We ran r2SCAN on Na₃CuI₄ [No. 215] and found that its me* is 0.32 m_0. We ran mBJ on ScInSi₂O₇ [No. 5] (P = 6 GPa) and found that its me* is 0.83 m_0.